{"formula": "an O vacancy with added 2 F near the interface of orthorhombic HfO2(100) on amorphous SiO2", "case": "0.3 Å into the orthorhombic HfO2 from interface 1", "xc": "HSE06 hybrid DFT", "remark": "one site in one model; involves a charge at which the stack's own anions bond to each other; this method missed its lab check", "transition level above valence band of orthorhombic HfO2 (+2/0) [eV]": 1.46}